DFT results

Pd<sub>9</sub>Sb<sub>2</sub>Zr (P4/mmm, No. 123), neutral Zr-on-Sb antisite defect, supercell of 24 atoms | HSE | electronic density of states near the Fermi level (within about 0.4 eV): 0.299 states/eV per atom
(001)-oriented BBi<sub>2</sub>Sc<sub>4</sub> surface (I4/mmm, No. 139), 15.0 Å thick film | HISS+SOC | theoretical electronic band gap: 0.00 eV
LaScIn (P4/nmm), (100) surface, 9.4 Å film | HSE (remark: doubtful: the cells may differ in a second way, such as a distortion that only some of them made, so their differences needn't come from the stated change) | electronic density of states near the Fermi level (within about 0.2 eV): 0.972 states/eV per atom
CdCu<sub>2</sub>S<sub>4</sub>Si (Pmn2<sub>1</sub>, No. 31), Bi-on-Cd substitution, site fraction 1/4 | LMBJ | net spin magnetisation per cell: 1 Bohr magnetons | maximum local spin moment: 0.415 Bohr magnetons
Mo<sub>3</sub>S<sub>4</sub>Te<sub>4</sub>V (Imm2, No. 44), neutral Te-on-Mo antisite defect (3-fold site), 24-atom supercell, referenced to the pure elements | rVV10 | energy of formation: 4.47 eV
PdTa (P4/nmm, No. 129), W-on-Pd substitution, with 25% tungsten | HSE | electronic density of states near the Fermi level (within about 0.4 eV): 0.484 states/eV per atom
Sc2CdSe4 (I41/amd), Ca substituting for Sc, 1 in 8 | r²SCAN | substitution energy E<sub>sub</sub>: 1.43 eV
F<sub>2</sub>HLi (R-3m, No. 166), S-on-F substitution, site fraction 1/16 | LDA | theoretical maximum bandgap in the neighbourhood of the Fermi energy: 4.497 eV | theoretical energy gap between occupied and unoccupied states: 0.000 eV
(110)-oriented ordered Cd<sub>0.5</sub>Zn<sub>0.5</sub>Te surface (Pmc2<sub>1</sub>, No. 26), 11.5 Å thick film | HSE12 (remark: doubtful: it includes the strain energy of another functional's geometry) | specific surface energy: 0.22 J/m²
(110)-oriented GaPt<sub>2</sub>SbTi<sub>2</sub> surface (I-42d, No. 122), 10.7 Å thick film | rev-vdW-DF2 | work function φ: 4.42 eV
F<sub>3</sub>OW (Cmcm, No. 63), 2D sheet, thickness 1 layer | rVV10 | cleaving energy: 0.40 J/m²
EuO<sub>6</sub>Ta<sub>2</sub> (P4/mmm, No. 123), neutral interstitial Li atom, 36-atom supercell, referenced to the pure elements | MACE-MPA-0 (machine-learned potential) | energy of formation: -0.69 eV
Ca<sub>2</sub>FeO<sub>6</sub>Pb (P2<sub>1</sub>/c, No. 14) | GGA-PBEsol (remark: not the ground state; doubtful: the moment doesn't fit the electron count, so bands are partly filled on this k-mesh) | electronic density of states near the Fermi level (within about 0.4 eV): 0.341 states/eV per atom | spin polarization near E<sub>F</sub>: -48.18 % | maximum local spin moment: 2.143 Bohr magnetons
In4N2PAs (P3m1), neutral N vacancy (site 2 of 2), 32-atom cell | LDA | electronic density of states near the Fermi level (within about 0.4 eV): 0.163 states/eV per atom
Ag12In3Au (Im-3m) | SCAN+rVV10 (remark: doubtful: it includes the strain energy of another functional's geometry) | E<sub>form</sub>: -0.05 eV atom⁻¹
AgCo<sub>2</sub>Cu<sub>2</sub> (R-3m, No. 166) | r²SCAN | electronic density of states near the Fermi level (within about 0.4 eV): 0.547 states/eV per atom | spin polarization near E<sub>F</sub>: -51.85 % | maximum local spin moment: 1.941 Bohr magnetons
Sr2Pb4Te3Se3 (C2/m) | GGA-PBEsol | E<sub>form</sub>: -0.90 eV atom⁻¹
half-Heusler ScNiBi (F-43m), (110) surface, 4.4 Å film | LDA | conduction band minimum below the vacuum level: 3.68 eV
(100)-oriented CLa<sub>6</sub>N<sub>2</sub> surface (P-1, No. 2), 10.7 Å thick film | LDA | electronic density of states near the Fermi level (within about 0.2 eV): 0.900 states/eV per atom
Mg2LaTaN4 (Pmn21), As substituting for N (site 1 of 3), 1 in 16 | HSE | a-axis length: 7.309 Å | lattice parameter b: 6.181 Å | c: 5.563 Å | doped-site bond distance d<sub>avg</sub>, averaged over the 3 nearest neighbours: 2.516 Å | change in average atomic volume: 5.055 %
(001)-oriented F<sub>4</sub>MgMn surface (C2/c, No. 15), 7.3 Å thick film | HSE | net magnetization: 0.83 μ_B/atom
(001)-oriented AgSeY<sub>2</sub> surface (Cmcm, No. 63), 6.2 Å thick film | PET-OMat-S (machine-learned potential) | specific surface energy: 0.91 J/m²
Hf<sub>2</sub>MoPd (Fm-3m, No. 225) | HSE (remark: doubtful: it includes the strain energy of another functional's geometry) | E<sub>form</sub>: -0.43 eV atom⁻¹
In<sub>2</sub>Pt<sub>9</sub>W (P4/mmm, No. 123), Zn-on-Pt substitution (site 1 of 4), with 11.1% zinc | LDA | electronic density of states near the Fermi level (within about 0.4 eV): 0.662 states/eV per atom